Calculated properties

- ordered Cd<sub>0.5</sub>Hg<sub>0.5</sub>Se [R3m]: DFT-HSE06 computed energy gap 0.5 eV
- Ti-Co compound Ti<sub>2</sub>Co [I4/mmm], P = 4 GPa: r²SCAN+SOC density of electronic states g(E) within roughly 0.2 eV on either side of the Fermi level 0.753 states/eV per atom, maximum atom-resolved spin moment 1.176 Bohr magnetons, maximum magnitude of the site-projected orbital moment 0.036 Bohr magnetons
- Ga3AlP2Sb2 [R3m], on the lattice of Ga3AlP2As2: DFT-HSE06 (remark: doubtful) computed minimum vertical band gap 0.406 eV
- LaIBr2 [Cmc21]: rVV10 bulk modulus K 23 GPa
- Y<sub>3</sub>LuO<sub>6</sub> (yttrium lutetium oxide) [P3m1]: MACE-MPA-0 (machine-learned potential) elastic constant C<sub>44</sub> 81.55 GPa, isotropic Poisson ratio (VRH) 0.359, polycrystalline longitudinal elastic wave velocity v<sub>l</sub> 5.678 km/s, transverse wave speed c<sub>T</sub> in a polycrystalline solid 2.663 km/s, Θ<sub>D</sub> (elastic) 374.3 K
- HfPbO4 [I-4m2]: HSE06+BSE real part of the complex refractive index at 589 nm with excitonic effects 2.401
- Na<sub>3</sub>Eu<sub>2</sub>BiS<sub>6</sub> (sodium europium bismuth sulfide) [C2/m]: DFT-PBEsol (remark: doubtful: the cells may be in different spin or electronic states, so their differences needn't come from the stated change) maximum phonon frequency at Γ (simulation cell) 239.6 cm^-1
- ReSSe [P-3m1]: LDA+SOC density of electronic states g(E) within roughly 0.2 eV on either side of the Fermi level 0.665 states/eV per atom